Simulation summary

| Compound | Space group | System | Method | Remark | Result |
|---|---|---|---|---|---|
| fourth intermediate in the aqueous cleavage of the In-P bond of In(OH)2(H2O)-PH2 (a cluster model of InP) by acetic acid | - | 3 further explicit waters, etchant at 1 mol/L, a path on which the metal first binds the new group; at this point: with the bond whole and a new group other than water on the metal | B3LYP-D4/C-PCM | - | In-P distance (bond to the leaving group) 2.732 Å |
| (101)-oriented alpha-cristobalite SiO2 with 4.9 Q3 Si-OH surface sites per nm² | - | band of the O-H stretch of OH bonded to Hf and Si (one mode per cell) at the reacting site before the step O-Hf(OMe)3* → O-HfH(OMe)2* + H2C=O (earlier: Hf(OMe)4 monomer binds at O-H and loses OMe as MeOH), in-plane cell area of 1.6 nm² | r2SCAN+rVV10 | - | mean length of the stretching bonds 0.969 Å; Cartesian force constant between the bond's two atoms (along the bond) 46.0 eV/Å² |
| interstitial Mg in amorphous WSi2 | - | atom relaxed after insertion at the largest voids, unweighted mean over sites | r²SCAN | a learned potential made the glass | Bader charge of Mg (at the easiest hop's saddle) 1.60 e; Bader volume of Mg (at the easiest hop's saddle) 5.7 Å³; magnetic moment of Mg (at the easiest hop's saddle) 0 μB; distance from Mg to its nearest atom (at the easiest hop's saddle) 2.46 Å |
| InGaZnO4 | P2/m | Ga on Zn's site next to a vacancy of In, with its cations ordered, on the In site with 6 O neighbours at a mean 2.19 Å, net spin 1 μB at charge +1 and 2 μB at charge 0, in a metastable form at charge +1 | DD-r2SCAN | may be a broken-symmetry spin state; one charge is never the lowest (negative U); the same atoms are lower as another defect; such barriers missed their lab check, and real ones can be far lower | classical capture barrier from the configuration-coordinate curves (hole capture at charge 0) 0.00 eV; Marcus capture barrier (hole capture at charge 0) 0.01 eV |